Calculated properties

1. Hf2TiSe4 (C2/m): r2SCAN ωp 2.02 eV, Fermi-surface rms average of vF 3.11 ×10⁵ m/s, ρ0 × λ 43.0 ×10⁻¹⁶ Ω m², minimum plasma energy ħω_p 1.70 eV, maximum plasma frequency 2.50 eV, figure of merit ρλ along the optimal transport axis 30.5 ×10⁻¹⁶ Ω m²
2. MnAlGe (Pnma, no. 62): r2SCAN ωp 3.88 eV, Fermi-surface rms average of vF 4.78 ×10⁵ m/s, ρ0 × λ 16.7 ×10⁻¹⁶ Ω m², minimum plasma energy ħω_p 2.75 eV, maximum plasma frequency 5.05 eV, figure of merit ρλ along the optimal transport axis 10.6 ×10⁻¹⁶ Ω m²
3. PdAu2 (C2/m, no. 12): r2SCAN ωp 6.39 eV, Fermi-surface rms average of vF 9.12 ×10⁵ m/s, ρ0 × λ 11.5 ×10⁻¹⁶ Ω m², minimum plasma energy ħω_p 6.18 eV, maximum plasma frequency 6.65 eV, figure of merit ρλ along the optimal transport axis 10.6 ×10⁻¹⁶ Ω m²
4. NaTl-type LiCd (Fd-3m, no. 227): r2SCAN ωp 7.50 eV, Fermi-surface rms average of vF 11.3 ×10⁵ m/s, ρ0 × λ 10.1 ×10⁻¹⁶ Ω m²
5. La12SnSi6 (Im-3, no. 204): r2SCAN ωp 0.99 eV, Fermi-surface rms average of vF 1.44 ×10⁵ m/s, ρ0 × λ 83.0 ×10⁻¹⁶ Ω m²
6. LaNi3P2 (C2/m, no. 12): r2SCAN ωp 2.98 eV, Fermi-surface rms average of vF 2.58 ×10⁵ m/s, ρ0 × λ 16.1 ×10⁻¹⁶ Ω m², minimum plasma energy ħω_p 2.48 eV, maximum plasma frequency 3.67 eV, figure of merit ρλ along the optimal transport axis 11.5 ×10⁻¹⁶ Ω m²
7. LaMgSi3 (Cmcm, no. 63): r2SCAN ωp 3.64 eV, Fermi-surface rms average of vF 4.84 ×10⁵ m/s, ρ0 × λ 19.7 ×10⁻¹⁶ Ω m², minimum plasma energy ħω_p 3.03 eV, maximum plasma frequency 4.43 eV, figure of merit ρλ along the optimal transport axis 14.0 ×10⁻¹⁶ Ω m²
8. HfCoRh4Zn2 (P4/mmm): r2SCAN ωp 2.03 eV, Fermi-surface rms average of vF 1.76 ×10⁵ m/s, ρ0 × λ 27.6 ×10⁻¹⁶ Ω m², minimum plasma energy ħω_p 1.71 eV, maximum plasma frequency 2.17 eV, figure of merit ρλ along the optimal transport axis 24.4 ×10⁻¹⁶ Ω m²
9. CaMn6Ge6 (P6/mmm, no. 191): r2SCAN ωp 3.22 eV, Fermi-surface rms average of vF 3.96 ×10⁵ m/s, ρ0 × λ 21.5 ×10⁻¹⁶ Ω m², minimum plasma energy ħω_p 2.98 eV, maximum plasma frequency 3.65 eV, figure of merit ρλ along the optimal transport axis 20.9 ×10⁻¹⁶ Ω m²
10. Y2Rh3IrSi4 (P-4m2, no. 115): r2SCAN ωp 4.27 eV, Fermi-surface rms average of vF 4.68 ×10⁵ m/s, ρ0 × λ 13.5 ×10⁻¹⁶ Ω m², minimum plasma energy ħω_p 2.84 eV, maximum plasma frequency 4.83 eV, figure of merit ρλ along the optimal transport axis 11.0 ×10⁻¹⁶ Ω m²
11. Ca6AlSb2 (P-62m, no. 189): r²SCAN+rVV10 ωp 1.26 eV, Fermi-surface rms average of vF 2.42 ×10⁵ m/s, ρ0 × λ 90.0 ×10⁻¹⁶ Ω m², minimum plasma energy ħω_p 1.10 eV, maximum plasma frequency 1.54 eV, figure of merit ρλ along the optimal transport axis 58.7 ×10⁻¹⁶ Ω m²
12. TiCo4Ir (F-43m): r2SCAN ωp 2.94 eV, Fermi-surface rms average of vF 2.53 ×10⁵ m/s, ρ0 × λ 17.6 ×10⁻¹⁶ Ω m², charge-current spin polarization Pj 67 %
13. CaPd2SiAs (I4mm): r2SCAN ωp 4.46 eV, Fermi-surface rms average of vF 5.66 ×10⁵ m/s, ρ0 × λ 14.3 ×10⁻¹⁶ Ω m², minimum plasma energy ħω_p 3.83 eV, maximum plasma frequency 5.52 eV, figure of merit ρλ along the optimal transport axis 10.0 ×10⁻¹⁶ Ω m²
14. Y17Al12 (I-43m, no. 217): r2SCAN ωp 1.16 eV, Fermi-surface rms average of vF 1.54 ×10⁵ m/s, ρ0 × λ 63.4 ×10⁻¹⁶ Ω m²
15. VFeCo2 (P4/mmm, no. 123): r2SCAN ωp 4.78 eV, Fermi-surface rms average of vF 3.61 ×10⁵ m/s, ρ0 × λ 8.99 ×10⁻¹⁶ Ω m², minimum plasma energy ħω_p 4.21 eV, maximum plasma frequency 5.05 eV, figure of merit ρλ along the optimal transport axis 7.87 ×10⁻¹⁶ Ω m²
16. ScNb4S8 (P63/mmc, no. 194): r2SCAN ωp 1.91 eV, Fermi-surface rms average of vF 2.64 ×10⁵ m/s, ρ0 × λ 38.3 ×10⁻¹⁶ Ω m², minimum plasma energy ħω_p 0.79 eV, maximum plasma frequency 2.27 eV, figure of merit ρλ along the optimal transport axis 27.9 ×10⁻¹⁶ Ω m²